Crystal  Space group  System  experimental value  Method  Remark  Result
Ge₃Si  Pmm2  -  -  DFT (r2SCAN)  -  calculated bandgap energy 0.3 eV
BaCuSn  P-6m2  neutral Ba vacancy, 24-atom cell, from the pure elements  -  DFT (PBEsol)  -  formation energy 3.5 eV
La-Sc-In compound LaSc₂In₃  P4/mmm  -  -  vdW-DF-cx  -  density of states N(E) averaged over approximately EF ± 0.4 eV 0.734 states/eV per atom
Sr-Au-Ag-Zn compound SrAu₂AgZn₂  P3̄m1  (101̄0) face, 7.7 Å thin film  -  DFT-LDA  -  WF 4.6 eV
RbIF  -  (101)-cut slab, around 8 Å in thickness, indices relative to the ordered structure's axes  -  DFT (r2SCAN)  -  EA 2.5 eV
hafnium tin sulfide HfSn₂S₆  P3̄1m  ultrathin sheet, 3-layer stack  -  rVV10  -  energy of cleavage 0.4 J/m^2
orthorhombic perovskite potassium niobate  -  Zr replacing Nb, 1 out of 8  -  r2SCAN+D3(BJ)-ATM  doubtful: the moment doesn't fit the electron count, so bands are partly filled on this k-mesh  net magnetic moment of the simulation cell (spin only) 0.555 μB; maximum spin magnetic moment on a single atom 0.044 μB
Mn-Au-Cd compound MnAu₆Cd₂  C2/m  -  -  SOGGA  not the ground state  net spin moment 0.5 μB/atom
B3 magnesium selenide  -  Sb replacing Mg, 1 out of 27  undoped MgSe (zinc blende, F-43m): band gap 4.05 eV (300 K)  DFT-LDA  -  calculated width of the largest electronic gap close to EF 1.448 eV; calculated ε(lowest unoccupied) − ε(highest occupied) 0.000 eV
Pb₂K₂Ge₂O₇  P3̄  (101̄0) face, 10.0 Å thin film  -  hybrid DFT (HSE06)  -  ionization energy 5.4 eV
Ag-Cu compound Ag₄Cu  P4/mmm  (110) face, 8.1 Å thin film  -  DFT-LDA  doubtful: it includes the strain energy of another functional's geometry  E_surf 1.3 J/m^2
potassium nitrite  P2₁/c  (010) face, 9.5 Å thin film  -  HSEsol  doubtful: it includes the strain energy of another functional's geometry  E_surf 0.2 J/m^2
sodium rhodium sulfide NaRhS₂  P3̄m1  -  -  MACE-MPA-0 (machine-learned potential)  without LO-TO splitting  top zone-centre optical mode 293 1/cm
Nb2Mo2S3Se5  P3m1  Sb substituting for Se (site 2 of 5), 1 in 15  -  PET-OMat-S (machine-learned potential)  doubtful: it includes the strain energy of another functional's geometry  ΔE_sub 1.4 eV
yttrium hafnium nitride Y₂HfN₃  I4/mmm  Ta replacing Y, 1 out of 10  -  DFT (r2SCAN)  -  lattice constant a 3.339 Å; lattice parameter c 14.14 Å; average distance from the dopant site to its 6 nearest neighbors 2.272 Å; change in cell volume per atom -2.547 %
Rh-Pd compound RhPd  P3m1  (112̄0) face, 8.1 Å thin film  -  DFT (r2SCAN)  -  density of states N(E) averaged over approximately EF ± 0.2 eV 1.584 states/eV per atom
Ru₂SrGeP  I4mm  neutral interstitial O, 25-atom host supercell  -  DFT (PBEsol)  -  density of states N(E) averaged over approximately EF ± 0.4 eV 0.381 states/eV per atom
InAlSe3  Cc  -  -  hybrid DFT (HSE06)  -  calculated bandgap energy 2.2 eV
Cs2Hg3Ge2S8  P-1  (110) surface, 8.0 Å film  -  hybrid DFT (HSE06)  -  E_surf 0.2 J/m^2
Ta-Nb-Mo compound Ta₂NbMo₈  C2/m  -  -  r2SCAN-L  -  density of states N(E) averaged over approximately EF ± 0.4 eV 0.537 states/eV per atom
SiGe  P4₁22  -  -  DFT (PBEsol)  -  lattice constant a 5.542 Å; lattice parameter c 5.544 Å; density 3.928 g/cc; mean nearest-neighbour distance 2.383 Å; shortest distance between non-H atoms 2.366 Å
Fe-Pd-Ni compound Fe₂PdNi  I4/mmm  (100) face, 3.6 Å thin film  -  DFT (PBEsol)  -  mean nearest-neighbour distance 2.451 Å; distance between the top and bottom atomic planes of the slab 2.420 Å; closest atom–atom distance 2.435 Å
Co-Ni-Cu compound Co₆Ni₃Cu  Amm2  neutral Co vacancy (next to 7 Co, 1 Cu and 4 Ni), 30-atom supercell, referenced to the pure elements  -  DFT (PBEsol)  -  formation energy 1.8 eV
Hg₃Cd₄SeTe₆  P1  -  -  hybrid DFT (HSE06)  -  lattice constant a 4.608 Å; lattice constant b 10.27 Å; lattice parameter c 11.27 Å